First-principles data

Formula  System  Method  Remark  Result
surface-fluorinated monoclinic HfO2(-111) (F coverage: 18.3 atoms/nm²)  ligand transfer F* + GaCl3 → Cl* + GaFCl2, which hands Cl to a top Hf atom (originally bonded to 5 F and 3 O), 1.31 nm^2 surface supercell  r2SCAN+rVV10  not checked against measurements; other bonds change too; the starting site has a lower form; the surface is metastable, as it has a lower form  ΔE_rxn (separated reactants → separated products) 0.78 eV; ΔE from separated reactants to adsorbed products, prior to desorption -0.57 eV; E_des(product) 1.35 eV
PH* → H* + P* on Al/Ir-terminated IrAl(110)  -  RPBE//rev-vdW-DF2  not checked against measurements  reaction energy relative to isolated adsorbed species, without coadsorbate interactions -0.48 eV
bare W(110)  reaction HfCl4 → HfCl3* + Cl* at a full inhibitor layer of butyl(dimethylamino)dimethylsilane (bound by SiMe2(nBu)(NMe2) → SiC8H20N* + ½ H2; 2.0 per nm²), 1.48 nm² cell  rev-vdW-DF2//r2SCAN+rVV10  not checked against measurements; the inhibitors move aside, over an unknown barrier  ΔE, separated reactants → adsorbed products -1.38 eV
otherwise clean Si0.5Ge0.5(001)-2×1, strained to the lattice of Si (−2.0%)  reaction Cl* + H* → HCl(g) (recombinative desorption) at neighbouring atoms of two dimers in one row (Si-Cl and Si-H), 2.36 nm² cell  HSE06-D3(BJ)//r2SCAN+rVV10  not checked against measurements; one random arrangement of the alloy  reaction energy with products at infinite separation 2.56 eV; E_rxn, adsorbed final state, no desorption 2.12 eV; energy required to desorb the gaseous product 0.44 eV
H-passivated Si(100)-2×1 with each dimer atom bonded to one H  reaction Hf(MeCp)2Me(OMe) → Hf(MeCp)2(OMe)* + Me* (opening one of the surface's Si-Si bonds; Hf(MeCp)2Me(OMe) = methoxo(methyl)bis(methylcyclopentadienyl)hafnium), simulation cell cross-section 1.18 nm²  HSE06-D3(BJ)//r2SCAN+rVV10  not checked against measurements  ΔE, separated reactants → adsorbed products -0.92 eV
cyclo[C(CC)CHCHCHCHCH]_ads → cyclo[C(CC)CCHCHCHCH]_ads + H_ads at the molybdenum (111) surface  -  rev-vdW-DF2  not checked against measurements  reaction energy relative to isolated adsorbed species, without coadsorbate interactions -0.25 eV
reaction Ti(CH3)* + H* → Ti* + CH4* on Si-terminated C49-TiSi2(021) (axes a < c < b)  -  RPBE//rev-vdW-DF2  this method puts whole depositions too far uphill  reaction energy relative to isolated adsorbed species, without coadsorbate interactions -0.12 eV
amorphous TiO2 surface with an OH density of 4.1 nm⁻²  reaction O-[C5H13O2Si]* + Hf(NMe2)4 → O-Hf(NMe2)3* + [C5H13O2Si]NMe2 (Hf(NMe2)4 = tetrakis(dimethylamido)hafnium) at a full inhibitor layer of trimethoxy(propyl)silane (bound by Si(nPr)(OMe)3 + H* → SiC5H13O2* + CH4O; 2.0 per nm²), simulation cell cross-section 1.46 nm²  optB88-vdW//r2SCAN+rVV10  not checked against measurements; one patch of a glass that a learned potential made  ΔE, separated reactants → adsorbed products -1.35 eV